DFT results

Formula & Space group & System & Theory & Remark & Result \\
\hline
GeSb$_4$SnTe$_8$ & Cm, no. 8 & -2% [001] uniaxial strain & PET-MAD-S 1.6 (machine-learned potential) & - & volume 34 Å^3/atom \\
AsIPbSr & Pmm2, no. 25 & - & PBE0@PBE & - & calculated E$_{gap}$ 1.3 eV \\
Li2BiNbO6 & R-3 & - & PET-MAD-S 1.6 (machine-learned potential) & - & volume 11 Å^3/atom \\
CGeO$_4$ & F$\bar{4}$3m, no. 216 & - & PBE & doubtful & orientationally averaged effective hole mass (harmonic average) 1.910 m0; isotropic shear modulus μ (Hill approximation) 15.04 GPa; E$_{VRH}$ 43.68 GPa; elastic tensor component C$_{44}$ 15.77 GPa; ν$_{VRH}$ 0.452 \\
ordered ZnS$_{0.5}$Se$_{0.5}$ & P3m1, no. 156 & - & AM05 & - & CBM effective mass 0.14 m0 \\
AgCd & P$\bar{6}$m2, no. 187 & - & r²SCAN & - & Debye temperature from elastic constants 196.0 K \\
ordered Ge$_{0.5}$Si$_{0.5}$O$_2$ & Cmmm, no. 65 & +2% biaxial strain parallel to (001), zero out-of-plane strain & LDA & - & calculated smallest valence-to-conduction band gap at the same k-point 2.465 eV \\
Pb2SnS2Se & Imm2 & - & LDA & - & lowest optical-branch frequency at the BZ center (negative for an imaginary mode) -66.72 cm-1 \\